First-principles data

Formula  Symmetry  System  Method  Result
ScKSe₂  C2/c  -  HSE06  computed direct gap E_g^dir 3.12 eV; bandgap calculated with spin–orbit coupling (SOC) 3.07 eV; ρ 3.11 g/cm3; formation energy ΔE_cp relative to the most competing phases 146 meV per atom
SnSi4  I41/a  -  r2SCAN+rVV10  average volume per atom 22.5 Å³/atom
Fe₂Mn₃Ge₃  P6₃/mcm  (101̄2) face  r2SCAN  work function 4.45 eV
alpha-boron oxide  -  -  r2SCAN  magnetization M 0.00 μB per atom